orthorhombic Cs2BiSb2 in #69 / hybrid DFT (HSE06) / theoretical E_g 0.44 eV
orthorhombic CuAs4S3Cl in #57 / hybrid DFT (HSE06) / theoretical lowest direct bandgap 2.33 eV / theoretical E_g (with SOC) 2.33 eV
HfPtSi in Pnma / DFT (r2SCAN) / incompressibility 206 GPa
hexagonal Ti3SnN2 in #194 / DFT (r2SCAN) (remark: metallic, and in good metals electrons carry most of the heat) / electronic thermal conductivity from the Wiedemann–Franz law at 300 K 12 W m-1 K-1 / bulk-to-shear modulus ratio 1.79 / v_l 7.06 km s⁻¹ / transverse sound velocity 3.99 km s⁻¹ / mean sound velocity v_m 4.44 km s⁻¹ / Debye temperature 568 K / glass limit of κ_lat 1.5 W m-1 K-1
orthorhombic SrYRh2In4 in #38 / DFT (r2SCAN) / ρλ along the worst axis 20.3 ×10⁻¹⁶ Ω m²
LaAgGa2Al4 in P4/mmm / DFT (r2SCAN) / Al quadrupolar coupling constant C_Q (absolute value) 5.38 MHz / highest Al NQR frequency 1.52 MHz
monoclinic C16H14BrNO4 in #4 / r²SCAN+rVV10 shifted to the HSE06 gap / n(0) 1.73 / ε_inf 2.98 / refractive index at a wavelength of 589 nm 1.76 / Δn (long-wavelength limit) 0.053 / Δn at 589 nm 0.057 / Abbe number V_d 35
orthorhombic Sc6Zn5Al in #65 / DFT (r2SCAN) / formation energy from the elements -0.42 eV per atom
MgHgS2 in Pmc21 / DFT (r2SCAN) / E(VB) − E(VB−1) 0.02 eV
orthorhombic LaAg3 in #59 / DFT (r2SCAN) / imaginary part of the interband dielectric function at 0.5 eV 69 / imaginary part of the interband dielectric function at 0.75 eV 52 / imaginary part of the interband dielectric function at 1 eV 44 / imaginary part of the interband dielectric function at 1.25 eV 32 / imaginary part of the interband dielectric function at 1.5 eV 22 / imaginary part of the interband dielectric function at 2 eV 10
rhombohedral MgZnTeSe in #160 / r²SCAN+rVV10 / E(VB) − E(VB−1) 0.00 eV
rhombohedral Y4AgZnAl2 in #166 / DFT (r2SCAN) / yttrium 4d occupation number per atom 2.2 / band center ε_4d − E_F of occupied Y states -1.90 eV / silver 4d occupation number per atom 9.7 / band center ε_4d − E_F of occupied Ag states -5.11 eV / zinc 3d occupation number per atom 9.9 / band center ε_3d − E_F of occupied Zn states -7.31 eV
tetragonal Ca2Pt4Zn3In in #115 / DFT (r2SCAN) / incompressibility 105 GPa
orthorhombic NaH2SI in #51 / r²SCAN+rVV10 / H quadrupolar coupling constant C_Q (absolute value) 0.137 MHz / highest H NQR frequency 0.108 MHz / EFG tensor eigenvalue V_zz for S -20.5 ×10²¹ V/m² / η of the EFG at S 0.66 / S quadrupolar coupling constant C_Q (absolute value) 34.3 MHz / highest S NQR frequency 18.4 MHz
orthorhombic BaLaAuSe2S in #63 / r²SCAN+rVV10 / electron mass parallel to the a-axis 0.57 mₑ / electron effective mass m_e* along the c direction 1.1 mₑ / electron mass parallel to the b-axis 1.1 mₑ
triclinic Cu2NiSnS4 (copper nickel tin sulfide) in #1 / DFT (r2SCAN) / elastic stiffness constant C44 45.5 GPa / elastic stiffness constant C55 37.9 GPa / elastic stiffness constant C66 32.7 GPa / elastic stiffness constant C14 -3.7 GPa / elastic stiffness constant C15 2.1 GPa / elastic stiffness constant C16 -4.4 GPa
orthorhombic BaYAuSeS2 in #63 / r²SCAN+rVV10 / mean Bader charge on barium atoms 1.48 e / mean Bader charge on yttrium atoms 2.00 e / mean Bader charge on gold atoms -0.17 e / mean Bader charge on selenium atoms -1.00 e / mean Bader charge on sulfur atoms -1.15 e
hexagonal dimanganese phosphide / DFT (r2SCAN) / spectral reflectance R(λ) at 450 nm 46 % / spectral reflectance R(λ) at 550 nm 52 % / spectral reflectance R(λ) at 633 nm 54 % / spectral reflectance R(λ) at 650 nm 55 %
BaAg2OsBr8 in P-1 / r²SCAN+rVV10 / theoretical E_g 0.36 eV
trigonal BaSrPuO6 in #149 / DFT (r2SCAN) / theoretical E_g 0.66 eV
monoclinic Sr8Zn2Ga in #12 / DFT (r2SCAN) / elastic stiffness constant C46 2.6 GPa
monoclinic LiCuPaS3 in #11 / DFT (r2SCAN) / nearest-neighbour Cu–S distance 2.28 Å / nearest-neighbour Li–S distance 2.51 Å / nearest-neighbour Pa–S distance 2.71 Å
InWO4 in Cmmm / r²SCAN+U / magnetization 0.16 T
Tl3NpBr2F6 in P-3m1 / r²SCAN shifted to the HSE06 gap / refractive index for 589 nm light polarised normal to the c axis 2.03 / RI at 589 nm (along c) 2.11
rocksalt cadmium telluride / r²SCAN+rVV10 / imaginary part of the interband dielectric function at 3 eV 21 / imaginary part of the interband dielectric function at 5 eV 8.0
Tl3ZrSb3S8 in R-3m / r²SCAN+rVV10 / n-type DOS effective mass 0.19 mₑ / effective conduction band density of states (300 K) 2.1e+18 cm⁻³ / energy separation to the next conduction band 0.57 eV / effective mass of holes 0.44 mₑ / m_dh* 0.96 mₑ / valence band effective density of states N_v at 300 K 2.3e+19 cm⁻³
hexagonal BaCaAu2 in #194 / DFT (r2SCAN) / ρλ along the worst axis 35.1 ×10⁻¹⁶ Ω m²
orthorhombic La2Ga3 in #63 / DFT (r2SCAN) / theoretical E_g 0.00 eV
orthorhombic Sn3As in #25 / r²SCAN+rVV10 / formation energy from the elements 0.03 eV per atom
Sr2Ni2In in Cmmm / DFT (r2SCAN) / spectral reflectance R(λ) at 450 nm 55 % / spectral reflectance R(λ) at 550 nm 55 % / spectral reflectance R(λ) at 633 nm 55 % / spectral reflectance R(λ) at 650 nm 55 %
monoclinic Mg2Rh2Ge3 in #12 / DFT (r2SCAN) / ρλ along the worst axis 21.1 ×10⁻¹⁶ Ω m²
monoclinic Na2In2SeS3 in #5 / r²SCAN+rVV10 / elastic stiffness constant C44 7.0 GPa / elastic stiffness constant C55 9.2 GPa / elastic stiffness constant C66 11.6 GPa / elastic stiffness constant C15 -13.2 GPa / elastic stiffness constant C25 0.1 GPa / elastic stiffness constant C35 -7.3 GPa